Simulation summary

crystal & symmetry & observed & functional & remark & result \\
\hline
KMgBi & P4/nmm & - & DFT-PBEsol & - & average volume per atom 33.0 Å³/atom \\
Sr$_2$LuIn$_3$O$_8$ & R$\bar{3}$m & - & DFT-HSE06 & - & average volume per atom 15.3 Å³/atom \\
HfLi$_4$Zn & F$\bar{4}$3m & - & DFT (LDA) & - & density of states N(E) averaged over approximately E$_F$ ± 0.2 eV 0.387 states/eV per atom \\
Ti$_2$TaRu$_3$ & Cmmm & - & PET-MAD-S 1.6 (machine-learned potential) & - & lowest Γ-point phonon frequency excluding acoustic modes (imaginary reported as negative) 101.3 1/cm \\
Co2Ge & P-62m & Co2Ge (hexagonal, P63/mmc): band gap 0 eV (metallic, no gap) & DFT-HSE06 & doubtful: the cell isn't fully relaxed & theoretical E$_{gap}$ 0.00 eV \\
CsLaZnF6 & P312 & - & DFT-HSE06 & - & theoretical E$_{gap}$ 7.47 eV \\
ordered In$_{0.5}$Al$_{0.5}$Bi & Pmn2$_1$ & - & DFT-r2SCAN & - & theoretical E$_{gap}$ 0.00 eV \\
CuBSeS & P$\bar{4}$ & - & DFT-r2SCAN & - & hole eff. mass (directional harmonic avg.) 0.618 m0 \\